SG4 predicts that Hf₆ZrTiN₂ [P4/mmm, #123] (P4/mmm configuration, 67% heteroatomic pairs) (remark: doubtful: it includes the strain energy of another functional's geometry) has an energy relative to the Fm-3m order of -4.951 meV/atom.
TPSS gives VRu₂Ga [Pm3̄m, #221] (remark: doubtful: it includes the strain energy of another functional's geometry) an energy relative to the Fm-3m order of 42.57 meV/atom.
rMS-RPBEl gives Hf₂Zr₆ON [P4/mmm, #123] (P4/mmm configuration, 33% heteroatomic pairs) (remark: doubtful: it includes the strain energy of another functional's geometry) an energy relative to the Fm-3m order of 4.244 meV/atom.
PET-OMat-S (machine-learned potential) predicts that HfFe2Al [P4/mmm] (P4/mmm order with 33% unlike pairs) has an energy relative to the Fm-3m order of 44.73 meV/atom.
r2SCAN predicts that Ba₂InBiO₆ [P4/mmm, #123] (P4/mmm configuration, 67% heteroatomic pairs) has an energy relative to the Fm-3m order of 15.35 meV/atom.
PET-MAD-S 1.6 (machine-learned potential) gives Ba₂ScBiO₆ [P4/mmm, #123] (P4/mmm configuration, 67% heteroatomic pairs) an energy relative to the Fm-3m order of 34.86 meV/atom.
EAM (force field) predicts that TiCu2Al [P4/mmm] (P4/mmm order with 67% unlike pairs) has an energy relative to the Fm-3m order of -17.68 meV/atom.
r2SCAN predicts that CeAgCd₂ [Pm3̄m, #221] (remark: doubtful: it includes the strain energy of another functional's geometry) has an energy relative to the Fm-3m order of 90.35 meV/atom.
AM05 predicts that Fe₆PtNi [P4/mmm, #123] (P4/mmm configuration, 67% heteroatomic pairs) (remark: doubtful: it includes the strain energy of another functional's geometry) has an energy relative to the Fm-3m order of -11.87 meV/atom.
PET-OMAD-S (machine-learned potential) gives Ir₂HgGa [P4/mmm, #123] an energy relative to the Fm-3m order of -147.7 meV/atom.
PBEsol predicts that Cs₂LiLuI₆ [P4/mmm, #123] (P4/mmm configuration, 33% heteroatomic pairs) has an energy relative to the Fm-3m order of 56.66 meV/atom.
PBEsol predicts that Pb₂AlTaO₆ [P4/mmm, #123] (P4/mmm configuration, 33% heteroatomic pairs) has an energy relative to the Fm-3m order of 8.983 meV/atom.